{"compound": "Bi2Se3 monolayer/Bi(01-12)", "method": "r²SCAN+rVV10", "unrelaxed W_sep [J/m²]": 0.351, "interfacial spacing [Å]": 3.27, "work function Φ of the contact [eV]": 4.13, "vacuum level (VL) shift due to the added sheet [eV]": 0.539}
{"compound": "WSe2 monolayer/W(111)", "method": "r²SCAN+rVV10", "unrelaxed W_sep [J/m²]": 1.25, "interfacial spacing [Å]": 2.24, "work function Φ of the contact [eV]": 4.21, "vacuum level (VL) shift due to the added sheet [eV]": -0.0526}